Q: What does r²SCAN give for a neutral vacant Tl site (Va_Tl) in TlAgMgCdSe4 (space group I-4, no. 82) (Tl-rich)?
A: The defect formation enthalpy ΔHf is 3.7 eV.